DFT results

When Zn4TiMo3O12 (space group Cm) is calculated with DD-RSH-CAM with spin-orbit coupling, the computed energy by which the lowest direct gap exceeds the band gap with the DD-RSH-CAM functional is 0.00 eV.
We ran DD-RSH-CAM with spin-orbit coupling on MgCdGe2N4 (space group Pc) and found that its computed energy by which the lowest direct gap exceeds the band gap with the DD-RSH-CAM functional is 0.24 eV.
When K2PtTe2 (space group Immm) is calculated with DD-RSH-CAM with spin-orbit coupling, the computed energy by which the lowest direct gap exceeds the band gap with the DD-RSH-CAM functional is 0.81 eV.
When Li3Cu2Al5S10 (space group P21) is calculated with DD-RSH-CAM with spin-orbit coupling, the computed energy by which the lowest direct gap exceeds the band gap with the DD-RSH-CAM functional is 0.00 eV.
When GeSeS (space group P21/c) is calculated with DD-RSH-CAM with spin-orbit coupling, the computed energy by which the lowest direct gap exceeds the band gap with the DD-RSH-CAM functional is 0.31 eV.
We ran DD-RSH-CAM with spin-orbit coupling on Ba2SiS4 (barium thiosilicate) (space group P21/m) and found that its computed energy by which the lowest direct gap exceeds the band gap with the DD-RSH-CAM functional is 0.03 eV.
We ran DD-RSH-CAM with spin-orbit coupling on InGa2AlO6 (space group C2/c) and found that its computed energy by which the lowest direct gap exceeds the band gap with the DD-RSH-CAM functional is 0.04 eV.
We ran DD-RSH-CAM with spin-orbit coupling on Bi2Be2SiO7 (space group P-421m) and found that its computed energy by which the lowest direct gap exceeds the band gap with the DD-RSH-CAM functional is 0.10 eV.
When Ca2MoTeO8 (space group P2) is calculated with DD-RSH-CAM with spin-orbit coupling, the computed energy by which the lowest direct gap exceeds the band gap with the DD-RSH-CAM functional is 0.14 eV.
We ran DD-RSH-CAM with spin-orbit coupling on LiAl2TaW2N6 (space group Cmc21) and found that its computed energy by which the lowest direct gap exceeds the band gap with the DD-RSH-CAM functional is 0.28 eV.
When ZnBeO2 (space group I-42d) is calculated with DD-RSH-CAM with spin-orbit coupling, the computed energy by which the lowest direct gap exceeds the band gap with the DD-RSH-CAM functional is 0.00 eV.
We ran DD-RSH-CAM with spin-orbit coupling on GeSi (space group R-3m) and found that its computed energy by which the lowest direct gap exceeds the band gap with the DD-RSH-CAM functional is 0.46 eV.
When Bi4Si3O12 (space group I-43d) is calculated with DD-RSH-CAM with spin-orbit coupling, the computed energy by which the lowest direct gap exceeds the band gap with the DD-RSH-CAM functional is 0.07 eV.
We ran DD-RSH-CAM with spin-orbit coupling on Ag3InF6 (space group R3) and found that its computed energy by which the lowest direct gap exceeds the band gap with the DD-RSH-CAM functional is 0.00 eV.
We ran DD-RSH-CAM with spin-orbit coupling on chalcopyrite copper gallium diselenide (space group I-42d) and found that its computed energy by which the lowest direct gap exceeds the band gap with the DD-RSH-CAM functional is 0.00 eV.
When AgGa6Br6Cl5 (space group P1) is calculated with DD-RSH-CAM with spin-orbit coupling, the computed energy by which the lowest direct gap exceeds the band gap with the DD-RSH-CAM functional is 0.00 eV.
When Mg5Sn2Se3I8 (space group P-3m1) is calculated with DD-RSH-CAM with spin-orbit coupling, the computed energy by which the lowest direct gap exceeds the band gap with the DD-RSH-CAM functional is 0.00 eV.
When CdI (space group P-3m1) is calculated with DD-RSH-CAM with spin-orbit coupling, the computed energy by which the lowest direct gap exceeds the band gap with the DD-RSH-CAM functional is 0.00 eV.
When RaAg2SiSe4 (space group I222) is calculated with DD-RSH-CAM with spin-orbit coupling, the computed energy by which the lowest direct gap exceeds the band gap with the DD-RSH-CAM functional is 0.22 eV.
When Zn3Ta2O8 (space group C2/c) is calculated with DD-RSH-CAM with spin-orbit coupling, the computed energy by which the lowest direct gap exceeds the band gap with the DD-RSH-CAM functional is 0.00 eV.
When ZnInAlSnN4 (space group Pc) is calculated with DD-RSH-CAM with spin-orbit coupling, the computed energy by which the lowest direct gap exceeds the band gap with the DD-RSH-CAM functional is 0.00 eV.
When LiInSe2 (space group Pna21) is calculated with DD-RSH-CAM with spin-orbit coupling, the computed energy by which the lowest direct gap exceeds the band gap with the DD-RSH-CAM functional is 0.00 eV.
When MgHfS2 (space group P63/mmc) is calculated with DD-RSH-CAM with spin-orbit coupling, the computed energy by which the lowest direct gap exceeds the band gap with the DD-RSH-CAM functional is 0.76 eV.
When Tm2YSiO5N (space group Cmc21) is calculated with DD-RSH-CAM (remark: 4f levels left out), the computed energy by which the lowest direct gap exceeds the band gap with the DD-RSH-CAM functional is 0.02 eV.